1. Ti$_3$SiS$_8$ [C2/m, No. 12]: PBE density of states within about 0.4 eV of the Fermi level 0.210 states/eV per atom
2. TiTaNbCo$_9$ [P4mm, No. 99]: RPBE density of states within about 0.4 eV of the Fermi level 1.072 states/eV per atom
3. Nb5Si3 [P63/mcm]: WC (remark: doubtful: the average over energy may be far from the value at the Fermi level itself, and can even change the other way) density of states within about 0.4 eV of the Fermi level 0.706 states/eV per atom
4. NbZrP [Pnma, No. 62]: LAK density of states within about 0.4 eV of the Fermi level 0.505 states/eV per atom
5. ordered Zr$_{0.5}$Ti$_{0.5}$GeSi [P2, No. 3], +1% biaxial (001) strain at constant perpendicular cell length: r2SCAN density of states within about 0.4 eV of the Fermi level 0.351 states/eV per atom, energy relative to the unstrained cell 2.618 meV/atom, mean in-plane stress, positive in tension 2.726 GPa
6. C14 Laves phase NbFe2 [P63/mmc], -4.5% biaxial strain in the (0001) plane, other dimensions held: LDA density of states within about 0.4 eV of the Fermi level 1.220 states/eV per atom, spin polarisation near the Fermi level 4.00 %, largest spin moment on one atom 0.414 μB
7. Sc$_3$HfCu$_8$ [R3m, No. 160]: PBE+rVV10L density of states within about 0.4 eV of the Fermi level 0.891 states/eV per atom
8. TaNb$_6$N$_7$ [R$\bar{3}$, No. 148]: r2SCAN density of states within about 0.4 eV of the Fermi level 0.399 states/eV per atom
9. W$_3$TaSi$_8$ [P2/m, No. 10]: MS2 density of states within about 0.4 eV of the Fermi level 0.224 states/eV per atom
10. NiAs-type CrSb [P63/mmc], spins ferromagnetic: PBEsol density of states within about 0.4 eV of the Fermi level 0.600 states/eV per atom, spin polarisation near the Fermi level 27.31 %, largest spin moment on one atom 2.631 μB [experiment: CrSb (B8_1 (NiAs type), P63/mmc): ordered moment = 2.7 μB (for Cr, given as 2S, below Neel point, neutron diffraction)]
11. hexagonal Mg$_2$Ni, ε$_{biax}$ = -0.75% in the (10$\bar{1}$0) plane: SCAN density of states within about 0.4 eV of the Fermi level 0.458 states/eV per atom
12. TaMn$_2$ Laves phase, ε$_{biax}$ = +1.6% in the (0001) plane: LDA density of states within about 0.4 eV of the Fermi level 1.476 states/eV per atom
13. TaVCN [P31m, No. 157], +0.75% [11$\bar{2}$0] uniaxial strain: r2SCAN density of states within about 0.4 eV of the Fermi level 0.606 states/eV per atom, energy relative to the unstrained cell 0.848 meV/atom, uniaxial stress, positive in tension 3.650 GPa
14. BiTaPI [P3m1]: PBE+D3(BJ) density of states within about 0.4 eV of the Fermi level 0.680 states/eV per atom
15. NbWSn$_2$S$_8$ [P3m1, No. 156], at 6 GPa: rev-vdW-DF2 (remark: doubtful) density of states within about 0.4 eV of the Fermi level 0.271 states/eV per atom
16. Fe$_3$Se$_4$ (triiron tetraselenide) [C2/m, No. 12], spin-restricted: WC density of states within about 0.4 eV of the Fermi level 0.917 states/eV per atom
17. LiZn$_2$O$_3$ [C2/c, No. 15], -0.8% [010] uniaxial strain: r2SCAN+D3(BJ) (remark: doubtful) density of states within about 0.4 eV of the Fermi level 0.563 states/eV per atom
18. LuLaRu$_6$Si$_4$ [P6/mmm, No. 191], at 1.5 GPa: PBE density of states within about 0.4 eV of the Fermi level 0.846 states/eV per atom
19. Pd8Ge3Si [Pmm2], at 16 GPa: PBEsol density of states within about 0.4 eV of the Fermi level 0.407 states/eV per atom
20. NbVN$_2$ [Pmm2, No. 25], -0.5% [100] uniaxial strain: PBEsol density of states within about 0.4 eV of the Fermi level 0.188 states/eV per atom, energy relative to the unstrained cell 0.411 meV/atom, uniaxial stress, positive in tension -2.607 GPa
21. SnSi$_{11}$ [C222, No. 21], +1.5% biaxial (001) strain at constant perpendicular cell length: r2SCAN density of states within about 0.4 eV of the Fermi level 0.345 states/eV per atom, mean in-plane stress, positive in tension 3.406 GPa
22. MnCd3 [P4/mmm]: PBEsol density of states within about 0.4 eV of the Fermi level 0.505 states/eV per atom, largest spin moment on one atom 3.517 μB
23. ordered TiS$_{0.75}$SeTe$_{0.25}$ [P3m1, No. 156]: r2SCAN+rVV10 density of states within about 0.4 eV of the Fermi level 0.365 states/eV per atom
24. Hf$_3$CN$_2$ [P6$_3$22, No. 182], +2.4% biaxial (0001) strain at constant perpendicular cell length: TPSS density of states within about 0.4 eV of the Fermi level 0.294 states/eV per atom